Relaxed structures from a DFT study of a Ga vacancy near the interface of pseudomorphic Al0.25Ga0.75N on GaN(0001)

They can include metastable forms and reference structures, such as a clean host or a free molecule. Learned potentials proposed many of the starting structures, and made any amorphous part.

A periodic cell (Al20Ga139N160, charge +3), relaxed in HSE06:
319
Lattice="12.7344 0 0 0 11.0283 0 0 0 25.7721" pbc="T T T"
N 3.177 1.839 0.679
N 6.36 1.842 0.718
N 9.546 1.838 0.678
N 12.729 1.843 0.728
N 1.584 4.596 0.724
N 4.772 4.596 0.719
N 7.95 4.595 0.718
N 11.141 4.596 0.723
N 3.179 7.356 0.719
N 6.361 7.354 0.676
N 9.546 7.356 0.718
N 12.731 7.354 0.674
N 1.59 10.111 0.724
N 4.769 10.109 0.718
N 7.954 10.109 0.719
N 11.136 10.111 0.723
Ga 1.591 0.924 1.335
Ga 4.766 0.921 1.331
Ga 7.954 0.922 1.329
Ga 11.131 0.923 1.335
Ga 3.18 3.674 1.33
Ga 6.359 3.677 1.346
Ga 9.542 3.674 1.327
Ga 12.729 3.68 1.349
Ga 1.583 6.44 1.334
Ga 4.774 6.437 1.334
Ga 7.947 6.438 1.33
Ga 11.142 6.441 1.329
Ga 3.182 9.191 1.345
Ga 6.36 9.186 1.334
Ga 9.543 9.191 1.343
Ga 12.73 9.185 1.328
N 1.581 0.926 3.316
N 4.763 0.921 3.3
N 7.943 0.924 3.299
N 11.129 0.925 3.316
N 3.175 3.68 3.3
N 6.352 3.679 3.311
N 9.537 3.682 3.297
N 12.726 3.683 3.325
N 1.583 6.444 3.307
N 4.766 6.437 3.305
N 7.945 6.439 3.298
N 11.136 6.446 3.3
N 3.178 9.194 3.309
N 6.354 9.193 3.304
N 9.539 9.195 3.307
N 12.726 9.191 3.298
Ga 3.183 1.847 3.914
Ga 6.351 1.841 3.925
Ga 9.526 1.847 3.91
Ga 12.721 1.844 3.918
Ga 1.594 4.607 3.916
Ga 4.763 4.601 3.928
Ga 7.943 4.602 3.917
Ga 11.122 4.61 3.907
Ga 3.179 7.36 3.928
Ga 6.355 7.356 3.926
Ga 9.537 7.356 3.917
Ga 12.726 7.36 3.928
Ga 1.584 10.105 3.91
Ga 4.766 10.115 3.93
Ga 7.944 10.114 3.919
Ga 11.134 10.103 3.912
N 3.179 1.849 5.889
N 6.339 1.843 5.902
N 9.515 1.851 5.886
N 12.713 1.851 5.945
N 1.595 4.612 5.899
N 4.752 4.598 5.905
N 7.937 4.601 5.889
N 11.115 4.62 5.885
N 3.176 7.369 5.906
N 6.35 7.356 5.895
N 9.533 7.359 5.89
N 12.726 7.37 5.906
N 1.584 10.107 5.887
N 4.759 10.12 5.91
N 7.943 10.117 5.891
N 11.134 10.101 5.894
Ga 1.612 0.907 6.443
Ga 11.079 0.905 6.444
Ga 12.717 3.739 6.445
Ga 4.756 0.925 6.533
Ga 7.925 0.922 6.509
Ga 3.174 3.673 6.53
Ga 6.348 3.683 6.515
Ga 9.525 3.692 6.5
Ga 4.762 6.437 6.521
Ga 7.941 6.438 6.507
Ga 1.587 6.455 6.515
Ga 11.127 6.46 6.509
Ga 0.001 9.205 6.526
Ga 3.173 9.201 6.533
Ga 6.353 9.191 6.512
Ga 9.527 9.191 6.504
N 1.564 0.934 8.456
N 4.719 0.929 8.524
N 7.924 0.927 8.483
N 11.092 0.923 8.472
N 3.152 3.641 8.528
N 6.342 3.681 8.487
N 9.533 3.692 8.475
N 12.711 3.72 8.478
N 1.582 6.449 8.488
N 4.751 6.431 8.493
N 7.946 6.437 8.476
N 11.143 6.463 8.485
N 0.02 9.236 8.525
N 3.149 9.226 8.528
N 6.355 9.189 8.48
N 9.541 9.202 8.479
Ga 12.695 1.862 8.626
Ga 6.328 1.846 9.108
Ga 9.501 1.862 9.079
Ga 1.59 4.619 9.089
Ga 4.75 4.59 9.118
Ga 7.931 4.605 9.103
Ga 11.104 4.63 9.081
Ga 6.353 7.348 9.105
Ga 0.003 7.383 9.11
Ga 3.175 7.372 9.111
Ga 9.53 7.36 9.091
Ga 4.779 10.108 9.119
Ga 7.94 10.113 9.101
Ga 11.128 10.108 9.086
Ga 3.115 1.806 9.161
Ga 1.591 10.184 9.161
N 9.52 1.864 11.046
N 6.297 1.832 11.072
N 4.7 4.535 11.082
N 1.591 4.613 11.056
N 7.938 4.583 11.066
N 11.116 4.63 11.052
N 6.356 7.32 11.064
N 9.538 7.348 11.056
N 0.034 7.447 11.077
N 3.182 7.401 11.074
N 4.825 10.086 11.073
N 7.964 10.113 11.068
N 11.158 10.123 11.054
N 2.953 1.59 11.238
N 1.699 10.433 11.243
Ga 7.878 0.914 11.714
Ga 3.113 3.61 11.749
Ga 6.336 3.67 11.709
Ga 9.52 3.698 11.727
Ga 4.76 6.412 11.715
Ga 7.943 6.416 11.714
Ga 1.618 6.508 11.724
Ga 11.141 6.525 11.714
Ga 3.25 9.232 11.741
Ga 6.389 9.151 11.719
Ga 9.521 9.157 11.702
N 1.734 0.842 11.775
Ga 4.758 0.849 11.751
Ga 10.811 0.757 11.812
Ga 12.72 4.044 11.799
Ga 0.038 9.3 11.751
N 1.726 0.871 13.328
N 11.127 0.927 13.648
N 0.014 3.665 13.619
N 6.378 3.662 13.645
N 9.576 9.184 13.636
N 4.796 0.904 13.68
N 8.015 0.929 13.657
N 3.188 3.62 13.67
N 9.561 3.638 13.664
N 1.576 6.437 13.664
N 4.819 6.428 13.664
N 7.946 6.439 13.664
N 11.193 6.444 13.657
N 6.399 9.135 13.669
N 0.025 9.159 13.67
N 3.233 9.159 13.659
Ga 0.059 1.804 14.173
Al 3.244 1.813 14.217
Ga 1.647 10.069 14.246
Ga 6.396 1.834 14.311
Al 9.546 1.852 14.302
Ga 1.628 4.593 14.32
Ga 4.796 4.58 14.301
Ga 7.956 4.591 14.305
Ga 11.127 4.596 14.317
Al 0.019 7.342 14.285
Ga 3.214 7.328 14.312
Al 6.383 7.334 14.285
Ga 9.557 7.343 14.304
Ga 4.82 10.081 14.322
Ga 7.978 10.096 14.304
Ga 11.16 10.071 14.325
N 0.041 1.848 16.131
N 3.183 1.81 16.103
N 9.569 1.83 16.167
N 6.384 1.862 16.246
N 1.573 4.566 16.237
N 4.814 4.56 16.239
N 7.941 4.566 16.243
N 11.188 4.566 16.237
N 0.016 7.345 16.162
N 6.379 7.336 16.168
N 3.195 7.372 16.245
N 9.567 7.377 16.241
N 1.643 10.097 16.187
N 8.007 10.082 16.242
N 11.129 10.083 16.242
N 4.768 10.075 16.25
Ga 1.618 0.911 16.842
Ga 4.778 0.909 16.848
Ga 11.163 0.919 16.837
Ga 3.197 3.641 16.845
Al 0.017 3.652 16.827
Al 3.201 9.18 16.845
Ga 7.98 0.909 16.869
Al 6.379 3.665 16.86
Ga 9.559 3.66 16.869
Ga 1.597 6.429 16.867
Ga 4.796 6.422 16.867
Ga 7.963 6.427 16.866
Ga 11.166 6.432 16.866
Ga 0.025 9.176 16.85
Ga 6.387 9.164 16.869
Al 9.562 9.179 16.862
N 0.009 3.655 18.71
N 6.376 3.668 18.739
N 3.188 9.183 18.726
N 9.563 9.182 18.739
N 1.632 0.929 18.782
N 4.748 0.931 18.793
N 8.003 0.929 18.808
N 11.129 0.934 18.782
N 3.191 3.622 18.789
N 9.561 3.631 18.806
N 1.567 6.439 18.805
N 4.816 6.442 18.808
N 7.937 6.444 18.808
N 11.187 6.442 18.804
N 0.016 9.147 18.792
N 6.378 9.143 18.81
Ga 0.012 1.836 19.419
Al 3.192 1.828 19.414
Ga 6.374 1.838 19.419
Al 9.564 1.829 19.414
Ga 1.592 4.575 19.411
Ga 4.788 4.58 19.419
Ga 7.96 4.583 19.425
Ga 11.164 4.579 19.416
Al 0.011 7.345 19.417
Al 6.376 7.343 19.422
Ga 3.192 7.353 19.42
Ga 9.561 7.351 19.425
Ga 1.61 10.098 19.419
Ga 4.775 10.097 19.415
Ga 7.977 10.096 19.426
Ga 11.149 10.1 19.414
N 3.186 1.831 21.297
N 9.56 1.831 21.298
N 0.005 7.349 21.3
N 6.372 7.345 21.304
N 0.007 1.869 21.366
N 6.371 1.868 21.369
N 1.563 4.568 21.362
N 4.809 4.569 21.369
N 7.932 4.57 21.373
N 11.183 4.57 21.366
N 3.187 7.385 21.369
N 9.557 7.383 21.373
N 1.629 10.088 21.367
N 4.747 10.085 21.366
N 7.997 10.085 21.374
N 11.118 10.087 21.364
Ga 1.604 0.919 21.981
Ga 4.771 0.918 21.978
Ga 7.972 0.919 21.978
Ga 11.141 0.918 21.98
Al 0.005 3.67 21.98
Ga 3.186 3.661 21.978
Al 6.37 3.67 21.979
Ga 9.557 3.661 21.978
Ga 1.588 6.431 21.975
Ga 4.786 6.432 21.978
Ga 7.956 6.432 21.982
Ga 11.156 6.432 21.978
Ga 0.005 9.178 21.979
Al 3.188 9.186 21.979
Ga 6.37 9.176 21.979
Al 9.557 9.186 21.979
N 1.625 0.937 23.936
N 4.739 0.937 23.933
N 7.993 0.938 23.934
N 11.11 0.937 23.936
N 3.182 3.634 23.935
N 9.552 3.634 23.935
N 0 3.673 23.873
N 6.366 3.674 23.871
N 1.558 6.449 23.932
N 11.178 6.45 23.934
N 4.809 6.45 23.933
N 7.925 6.451 23.936
N 0 9.15 23.935
N 6.366 9.149 23.933
N 3.182 9.188 23.871
N 9.552 9.189 23.872
Ga -0.001 1.842 24.537
Al 3.183 1.836 24.544
Ga 6.366 1.841 24.531
Al 9.55 1.836 24.544
Ga 1.587 4.591 24.535
Ga 4.779 4.591 24.532
Ga 7.953 4.59 24.532
Ga 11.147 4.591 24.534
Al 0.001 7.35 24.541
Ga 3.183 7.355 24.532
Al 6.365 7.351 24.543
Ga 9.55 7.355 24.532
Ga 1.597 10.105 24.535
Ga 4.771 10.105 24.532
Ga 7.962 10.105 24.532
Ga 11.138 10.105 24.535

A periodic cell (Al20Ga139N160, charge +2, net moment 1 μB), relaxed in HSE06:
319
Lattice="12.7344 0 0 0 11.0283 0 0 0 25.7721" pbc="T T T"
N -0.001 1.832 0.721
N 3.183 1.83 0.676
N 6.366 1.832 0.721
N 9.55 1.83 0.676
N 1.589 4.585 0.719
N 4.776 4.585 0.719
N 7.956 4.585 0.72
N 11.144 4.585 0.72
N -0.001 7.344 0.674
N 3.183 7.346 0.719
N 6.366 7.346 0.674
N 9.55 7.348 0.719
N 1.593 10.1 0.72
N 4.773 10.102 0.719
N 7.96 10.101 0.72
N 11.14 10.102 0.72
Ga 1.596 0.913 1.339
Ga 4.77 0.914 1.341
Ga 7.963 0.914 1.341
Ga 11.137 0.914 1.341
Ga 3.182 3.661 1.34
Ga 9.55 3.661 1.34
Ga 1.586 6.426 1.337
Ga 4.78 6.426 1.337
Ga 7.953 6.428 1.336
Ga 11.146 6.426 1.337
Ga 3.184 9.181 1.349
Ga 6.366 9.178 1.339
Ga 12.732 9.176 1.337
Ga -0.001 3.667 1.353
Ga 6.366 3.667 1.353
Ga 9.55 9.183 1.352
N 1.593 0.903 3.307
N 4.771 0.906 3.309
N 7.96 0.907 3.309
N 11.142 0.906 3.309
N 0.001 3.657 3.316
N 3.182 3.655 3.308
N 6.366 3.659 3.315
N 9.551 3.656 3.307
N 1.589 6.415 3.304
N 4.777 6.415 3.302
N 7.957 6.419 3.301
N 11.143 6.415 3.303
N 3.186 9.174 3.311
N 6.365 9.175 3.305
N 9.551 9.178 3.314
N 12.731 9.172 3.303
Ga 0.001 1.819 3.936
Ga 3.181 1.82 3.939
Ga 6.365 1.82 3.938
Ga 9.552 1.821 3.942
Ga 1.592 4.576 3.935
Ga 4.772 4.576 3.933
Ga 7.96 4.58 3.929
Ga 11.143 4.576 3.933
Ga 3.185 7.333 3.924
Ga 6.367 7.337 3.93
Ga 9.55 7.336 3.927
Ga 12.732 7.334 3.928
Ga 1.59 10.089 3.922
Ga 4.776 10.097 3.935
Ga 7.958 10.096 3.933
Ga 11.143 10.096 3.935
N 0.011 1.808 5.915
N 3.173 1.809 5.917
N 6.361 1.813 5.913
N 9.558 1.813 5.915
N 1.592 4.564 5.91
N 4.768 4.564 5.905
N 7.96 4.573 5.896
N 11.15 4.564 5.905
N 3.185 7.326 5.891
N 6.366 7.332 5.896
N 9.552 7.332 5.894
N 12.733 7.327 5.894
N 1.591 10.076 5.892
N 4.772 10.096 5.91
N 7.959 10.092 5.901
N 11.147 10.095 5.911
Ga 1.592 0.868 6.519
Ga 4.766 0.903 6.54
Ga 7.959 0.899 6.532
Ga 11.152 0.902 6.54
Ga 0.003 3.645 6.534
Ga 3.181 3.645 6.534
Ga 6.369 3.655 6.524
Ga 9.549 3.655 6.525
Ga 1.592 6.409 6.508
Ga 4.777 6.407 6.514
Ga 7.959 6.413 6.517
Ga 11.14 6.407 6.514
Ga 0.002 9.162 6.513
Ga 3.183 9.161 6.511
Ga 6.367 9.17 6.519
Ga 9.551 9.17 6.519
N 1.592 0.811 8.524
N 4.736 0.913 8.54
N 7.959 0.906 8.504
N 11.183 0.913 8.54
N 0.014 3.619 8.53
N 3.17 3.62 8.528
N 6.367 3.652 8.492
N 9.551 3.651 8.49
N 1.592 6.402 8.47
N 4.778 6.395 8.478
N 7.959 6.414 8.481
N 11.14 6.394 8.479
N 0 9.149 8.488
N 3.186 9.148 8.487
N 6.362 9.176 8.487
N 9.557 9.175 8.49
Ga 0.073 1.785 9.13
Ga 3.112 1.787 9.13
Ga 6.357 1.821 9.123
Ga 9.562 1.821 9.122
Ga 1.593 4.584 9.114
Ga 4.777 4.563 9.11
Ga 7.961 4.578 9.112
Ga 11.14 4.562 9.111
Ga 3.19 7.304 9.096
Ga 6.367 7.33 9.1
Ga 9.552 7.329 9.104
Ga 12.729 7.305 9.094
Ga 4.77 10.085 9.104
Ga 7.958 10.091 9.112
Ga 11.151 10.085 9.105
Ga 1.593 10.003 9.162
N 12.731 7.329 11.048
N 6.302 1.815 11.088
N 9.619 1.816 11.085
N 1.594 4.629 11.071
N 4.758 4.566 11.073
N 7.962 4.576 11.075
N 11.157 4.563 11.074
N 3.185 7.329 11.053
N 6.363 7.345 11.058
N 9.555 7.341 11.064
N 4.708 10.104 11.063
N 7.957 10.104 11.073
N 11.214 10.105 11.065
N 0.362 1.786 11.267
N 2.826 1.795 11.258
Ga 0.097 9.174 11.629
Ga 3.081 9.181 11.614
Ga 7.961 0.91 11.71
Ga 6.363 3.667 11.709
Ga 9.556 3.664 11.721
Ga 0.033 3.757 11.739
Ga 4.78 6.435 11.705
Ga 7.957 6.428 11.706
Ga 11.14 6.431 11.706
Ga 1.59 6.457 11.705
Ga 6.35 9.18 11.702
Ga 9.567 9.181 11.691
Ga 4.722 0.868 11.752
Ga 11.195 0.867 11.756
Ga 3.153 3.759 11.751
N 1.597 1.391 11.876
N 1.62 1.149 13.283
N 6.365 3.696 13.647
N 0.012 9.191 13.6
N 3.167 9.232 13.571
N 9.556 9.212 13.631
N 4.739 0.959 13.668
N 7.989 0.955 13.66
N 11.12 0.956 13.672
N 3.188 3.713 13.675
N 9.553 3.659 13.672
N 12.732 3.742 13.655
N 1.561 6.485 13.656
N 4.804 6.483 13.658
N 7.927 6.468 13.661
N 11.17 6.479 13.658
N 6.359 9.178 13.654
Al 3.221 1.919 14.217
Ga 12.695 1.917 14.248
Ga 1.589 10.088 14.212
Ga 6.377 1.864 14.292
Al 9.541 1.861 14.278
Ga 1.591 4.649 14.315
Ga 4.797 4.639 14.303
Ga 7.957 4.615 14.294
Ga 11.123 4.637 14.303
Ga 3.183 7.381 14.271
Al 6.37 7.375 14.271
Ga 9.544 7.375 14.287
Al 12.732 7.375 14.258
Ga 4.769 10.121 14.275
Ga 7.959 10.124 14.283
Ga 11.141 10.117 14.28
N 3.16 1.857 16.097
N 0 7.385 16.144
N 0.014 1.893 16.183
N 6.361 1.891 16.234
N 9.55 1.856 16.16
N 1.56 4.61 16.245
N 4.803 4.601 16.242
N 7.927 4.596 16.239
N 11.17 4.602 16.241
N 3.179 7.421 16.217
N 6.365 7.372 16.158
N 9.549 7.407 16.233
N 1.62 10.147 16.151
N 4.739 10.111 16.215
N 7.987 10.11 16.23
N 11.114 10.11 16.22
Ga 4.757 0.943 16.828
Ga 11.136 0.942 16.835
Ga 1.597 0.954 16.837
Ga 3.18 3.69 16.841
Al 6.366 3.696 16.85
Al 12.733 3.702 16.839
Ga -0.001 9.211 16.832
Al 3.18 9.221 16.822
Ga 6.365 9.2 16.846
Al 9.547 9.207 16.842
Ga 7.963 0.939 16.852
Ga 9.546 3.687 16.856
Ga 1.582 6.473 16.85
Ga 4.78 6.466 16.851
Ga 7.949 6.456 16.853
Ga 11.149 6.465 16.852
N 6.364 3.691 18.733
N 12.732 3.686 18.721
N 3.172 9.212 18.707
N 9.55 9.206 18.727
N 1.622 0.954 18.778
N 4.734 0.955 18.779
N 7.989 0.952 18.798
N 11.114 0.954 18.783
N 3.18 3.648 18.787
N 9.549 3.653 18.802
N 1.558 6.47 18.794
N 4.801 6.47 18.797
N 7.924 6.467 18.801
N 11.176 6.47 18.798
N 0.005 9.173 18.779
N 6.361 9.169 18.794
Al 3.181 1.852 19.407
Ga 6.362 1.859 19.409
Al 9.55 1.851 19.408
Ga 12.732 1.861 19.412
Ga 1.583 4.605 19.407
Ga 4.779 4.606 19.41
Ga 7.949 4.605 19.416
Ga 11.148 4.606 19.411
Al -0.001 7.37 19.407
Ga 3.18 7.381 19.409
Al 6.364 7.367 19.41
Ga 9.549 7.375 19.414
Ga 1.597 10.123 19.411
Ga 4.762 10.122 19.403
Ga 7.963 10.119 19.412
Ga 11.136 10.121 19.406
N 3.18 1.845 21.291
N 9.551 1.844 21.294
N -0.001 7.363 21.292
N 6.365 7.36 21.296
N 0 1.882 21.361
N 6.363 1.881 21.362
N 1.558 4.585 21.359
N 4.804 4.584 21.363
N 7.925 4.583 21.368
N 11.175 4.584 21.364
N 3.181 7.4 21.361
N 9.55 7.397 21.366
N 1.622 10.101 21.36
N 4.739 10.099 21.357
N 7.989 10.098 21.364
N 11.11 10.099 21.359
Ga 1.598 0.931 21.976
Ga 4.765 0.93 21.974
Ga 7.965 0.93 21.974
Ga 11.133 0.93 21.975
Al -0.001 3.683 21.974
Ga 3.181 3.674 21.974
Al 6.364 3.682 21.974
Ga 9.55 3.673 21.975
Ga 1.582 6.446 21.972
Ga 4.78 6.445 21.974
Ga 7.949 6.445 21.976
Ga 11.149 6.445 21.974
Al 3.182 9.198 21.975
Ga 6.364 9.189 21.973
Al 9.549 9.197 21.974
Ga 12.732 9.19 21.975
N 1.624 0.939 23.931
N 4.739 0.939 23.93
N 7.991 0.939 23.93
N 11.108 0.939 23.93
N 3.181 3.636 23.929
N 9.55 3.636 23.931
N -0.001 3.675 23.867
N 6.365 3.675 23.868
N 1.556 6.452 23.929
N 4.807 6.453 23.93
N 7.923 6.453 23.932
N 11.176 6.453 23.93
N -0.001 9.151 23.93
N 3.182 9.191 23.867
N 6.365 9.152 23.93
N 9.55 9.191 23.868
Al 3.182 1.837 24.544
Ga 6.366 1.842 24.535
Al 9.549 1.837 24.544
Ga 12.733 1.843 24.535
Ga 1.586 4.591 24.534
Ga 4.778 4.591 24.534
Ga 7.953 4.591 24.534
Ga 11.146 4.591 24.534
Al -0.001 7.351 24.543
Ga 3.182 7.356 24.533
Al 6.365 7.352 24.543
Ga 9.55 7.357 24.534
Ga 1.595 10.106 24.535
Ga 4.77 10.107 24.534
Ga 7.962 10.107 24.534
Ga 11.136 10.107 24.535

A periodic cell (Al20Ga139N160, charge +1), relaxed in HSE06:
319
Lattice="12.7344 0 0 0 11.0283 0 0 0 25.7721" pbc="T T T"
N 3.182 1.839 0.671
N 6.365 1.841 0.714
N 9.549 1.839 0.67
N 12.733 1.841 0.715
N 1.588 4.594 0.714
N 4.776 4.595 0.714
N 7.955 4.595 0.714
N 11.142 4.595 0.714
N 3.182 7.355 0.714
N 6.366 7.353 0.669
N 9.549 7.355 0.713
N 12.732 7.353 0.669
N 1.592 10.109 0.715
N 4.772 10.109 0.715
N 7.959 10.109 0.713
N 11.139 10.109 0.715
Ga 1.595 0.923 1.334
Ga 4.769 0.923 1.333
Ga 7.962 0.922 1.333
Ga 11.135 0.923 1.333
Ga 3.182 3.672 1.333
Ga 6.366 3.677 1.346
Ga 9.548 3.672 1.333
Ga 12.732 3.677 1.346
Ga 1.585 6.437 1.332
Ga 4.779 6.437 1.333
Ga 7.952 6.436 1.334
Ga 11.145 6.437 1.333
Ga 3.182 9.191 1.346
Ga 6.366 9.185 1.333
Ga 9.548 9.19 1.346
Ga 12.732 9.185 1.333
N 1.591 0.921 3.295
N 4.772 0.921 3.293
N 7.958 0.92 3.292
N 11.138 0.921 3.293
N 3.182 3.675 3.293
N 6.366 3.677 3.3
N 9.547 3.675 3.292
N 12.731 3.677 3.301
N 1.588 6.436 3.29
N 4.776 6.435 3.292
N 7.955 6.435 3.293
N 11.141 6.435 3.292
N 3.181 9.191 3.301
N 6.366 9.188 3.292
N 9.547 9.19 3.299
N 12.732 9.188 3.293
Ga 3.183 1.84 3.924
Ga 6.367 1.839 3.922
Ga 9.547 1.84 3.925
Ga 12.731 1.838 3.921
Ga 1.591 4.598 3.919
Ga 4.775 4.597 3.922
Ga 7.958 4.597 3.925
Ga 11.137 4.597 3.921
Ga 3.182 7.35 3.921
Ga 6.366 7.353 3.928
Ga 9.548 7.352 3.924
Ga 12.732 7.351 3.924
Ga 1.589 10.109 3.921
Ga 4.776 10.11 3.919
Ga 7.956 10.11 3.924
Ga 11.139 10.109 3.919
N 3.182 1.84 5.888
N 6.367 1.84 5.882
N 9.546 1.84 5.883
N 12.731 1.839 5.887
N 1.59 4.6 5.879
N 4.776 4.597 5.883
N 7.957 4.596 5.886
N 11.137 4.597 5.882
N 3.182 7.35 5.882
N 6.366 7.353 5.887
N 9.547 7.352 5.885
N 12.731 7.35 5.883
N 1.589 10.109 5.886
N 4.777 10.109 5.879
N 7.956 10.11 5.884
N 11.137 10.108 5.878
Ga 1.589 0.92 6.496
Ga 4.78 0.917 6.503
Ga 7.956 0.919 6.513
Ga 11.133 0.916 6.502
Ga 3.182 3.685 6.503
Ga 6.366 3.677 6.514
Ga 9.547 3.677 6.514
Ga 12.731 3.685 6.502
Ga 1.59 6.436 6.513
Ga 4.775 6.434 6.513
Ga 7.957 6.433 6.515
Ga 11.137 6.434 6.513
Ga 3.188 9.187 6.502
Ga 6.367 9.19 6.514
Ga 9.546 9.189 6.513
Ga 12.725 9.187 6.502
N 1.588 0.92 8.483
N 4.777 0.915 8.464
N 7.955 0.918 8.475
N 11.134 0.914 8.462
N -0.001 3.686 8.465
N 3.179 3.685 8.464
N 6.364 3.675 8.479
N 9.549 3.675 8.476
N 1.59 6.438 8.477
N 4.774 6.434 8.475
N 7.957 6.431 8.476
N 11.139 6.434 8.475
N 3.188 9.19 8.465
N 6.365 9.19 8.476
N 9.546 9.189 8.478
N 12.723 9.189 8.462
Ga 3.184 1.842 9.052
Ga 6.366 1.837 9.104
Ga 9.546 1.838 9.101
Ga 12.726 1.841 9.05
Ga 1.591 4.601 9.101
Ga 4.774 4.598 9.104
Ga 7.958 4.595 9.108
Ga 11.137 4.598 9.104
Ga 3.184 7.352 9.104
Ga 6.367 7.352 9.104
Ga 9.546 7.35 9.107
Ga 12.728 7.353 9.101
Ga 1.587 10.105 9.052
Ga 4.778 10.109 9.101
Ga 7.955 10.11 9.106
Ga 11.137 10.109 9.1
N 3.386 1.96 10.988
N 12.524 1.956 10.985
N 1.585 9.87 10.988
N 6.372 1.836 11.068
N 9.541 1.839 11.062
N 1.593 4.609 11.069
N 4.778 4.604 11.069
N 7.96 4.595 11.07
N 11.132 4.602 11.068
N 3.188 7.345 11.069
N 9.544 7.349 11.069
N 12.725 7.345 11.063
N 6.37 7.353 11.063
N 4.784 10.107 11.069
N 7.954 10.112 11.069
N 11.133 10.106 11.068
Ga 4.814 0.888 11.736
Ga 7.959 0.915 11.711
Ga 11.095 0.887 11.732
Ga 0.004 3.732 11.721
Ga 3.178 3.732 11.735
Ga 6.369 3.676 11.699
Ga 9.546 3.674 11.71
Ga 1.588 6.45 11.712
Ga 4.788 6.438 11.711
Ga 7.955 6.43 11.71
Ga 11.129 6.436 11.712
Ga 3.233 9.172 11.723
Ga 6.378 9.181 11.712
Ga 9.536 9.182 11.7
Ga 12.679 9.167 11.733
N 6.367 3.676 13.647
N 9.549 9.191 13.647
N 4.754 0.934 13.678
N 7.989 0.935 13.67
N 11.105 0.931 13.676
N 9.55 3.64 13.67
N 0 3.685 13.653
N 3.185 3.653 13.677
N 1.561 6.452 13.673
N 4.808 6.454 13.671
N 7.928 6.451 13.67
N 11.168 6.452 13.67
N 3.19 9.188 13.654
N 6.366 9.157 13.672
N 12.725 9.152 13.677
N 1.624 0.937 13.923
Ga 6.38 1.845 14.299
Al 9.541 1.841 14.284
Al 3.24 1.872 14.301
Ga 12.687 1.866 14.306
Ga 1.59 4.601 14.309
Ga 4.789 4.605 14.299
Ga 7.957 4.597 14.293
Ga 11.133 4.601 14.298
Ga 3.188 7.345 14.3
Al 12.728 7.343 14.285
Al 6.37 7.354 14.281
Ga 9.546 7.355 14.296
Ga 1.591 10.054 14.309
Ga 4.78 10.106 14.31
Ga 7.96 10.108 14.297
Ga 11.131 10.104 14.309
N 3.192 1.844 16.184
N 9.55 1.839 16.173
N 6.368 1.874 16.249
N 4.806 4.58 16.249
N 7.928 4.578 16.246
N 11.171 4.579 16.247
N 3.184 7.387 16.249
N 6.367 7.353 16.172
N 9.55 7.388 16.247
N 12.733 7.352 16.174
N 7.989 10.093 16.248
N 12.727 1.877 16.256
N 1.561 4.58 16.254
N 1.621 10.084 16.258
N 4.745 10.092 16.254
N 11.11 10.092 16.254
Ga 1.598 0.924 16.858
Ga 4.776 0.921 16.867
Ga 7.966 0.923 16.86
Ga 11.128 0.922 16.866
Ga 3.185 3.678 16.867
Al 6.369 3.678 16.854
Ga 9.548 3.669 16.859
Al 12.731 3.683 16.86
Ga 1.583 6.441 16.863
Ga 4.785 6.439 16.861
Ga 7.951 6.437 16.857
Ga 11.146 6.439 16.86
Al 3.187 9.187 16.861
Ga 6.37 9.18 16.861
Al 9.547 9.189 16.856
Ga 12.728 9.178 16.867
N 6.366 3.677 18.742
N 12.733 3.678 18.744
N 3.183 9.19 18.745
N 9.549 9.191 18.743
N 1.623 0.939 18.808
N 4.743 0.938 18.814
N 7.991 0.938 18.811
N 11.109 0.938 18.813
N 3.183 3.641 18.814
N 9.55 3.639 18.81
N 1.558 6.453 18.812
N 4.807 6.453 18.811
N 7.926 6.452 18.809
N 11.174 6.453 18.811
N 6.367 9.153 18.811
N 12.732 9.153 18.814
Ga -0.001 1.847 19.421
Al 3.183 1.839 19.418
Ga 6.368 1.848 19.422
Al 9.549 1.84 19.419
Ga 1.583 4.593 19.423
Ga 4.783 4.593 19.422
Ga 7.951 4.592 19.419
Ga 11.147 4.592 19.421
Ga 3.183 7.36 19.422
Al 6.367 7.353 19.418
Ga 9.549 7.36 19.42
Al 12.733 7.352 19.42
Ga 1.598 10.106 19.421
Ga 4.769 10.105 19.422
Ga 7.965 10.106 19.421
Ga 11.133 10.105 19.422
N 3.182 1.839 21.304
N 9.55 1.839 21.304
N -0.001 7.353 21.305
N 6.366 7.353 21.304
N -0.001 1.876 21.373
N 6.366 1.876 21.374
N 1.558 4.577 21.374
N 4.807 4.577 21.374
N 7.926 4.577 21.372
N 11.173 4.577 21.373
N 3.183 7.39 21.374
N 9.55 7.39 21.373
N 1.623 10.092 21.373
N 4.742 10.091 21.374
N 7.99 10.091 21.373
N 11.109 10.091 21.374
Ga 1.598 0.924 21.979
Ga 4.766 0.924 21.979
Ga 7.966 0.924 21.979
Ga 11.133 0.924 21.979
Ga 3.183 3.668 21.979
Al 6.366 3.677 21.98
Ga 9.549 3.668 21.979
Al 12.733 3.677 21.98
Ga 1.583 6.438 21.98
Ga 4.782 6.438 21.979
Ga 7.95 6.438 21.978
Ga 11.148 6.438 21.979
Al 3.182 9.191 21.98
Ga 6.366 9.182 21.979
Al 9.549 9.191 21.98
Ga 12.733 9.182 21.979
N 1.624 0.94 23.933
N 4.739 0.94 23.933
N 7.992 0.94 23.933
N 11.107 0.94 23.933
N 3.182 3.637 23.933
N 9.549 3.637 23.933
N 6.366 3.677 23.87
N 12.733 3.676 23.871
N 1.556 6.453 23.933
N 4.808 6.454 23.933
N 7.923 6.453 23.932
N 11.175 6.454 23.933
N 3.182 9.191 23.871
N 6.365 9.151 23.933
N 9.549 9.191 23.87
N 12.733 9.152 23.933
Al 3.182 1.839 24.543
Ga 6.366 1.844 24.533
Al 9.549 1.839 24.543
Ga 12.733 1.844 24.534
Ga 1.586 4.593 24.534
Ga 4.778 4.593 24.534
Ga 7.953 4.593 24.533
Ga 11.145 4.593 24.533
Ga 3.182 7.358 24.533
Al 6.366 7.353 24.543
Ga 9.549 7.358 24.533
Al 12.732 7.353 24.543
Ga 1.595 10.107 24.534
Ga 4.769 10.107 24.534
Ga 7.962 10.107 24.533
Ga 11.136 10.107 24.534
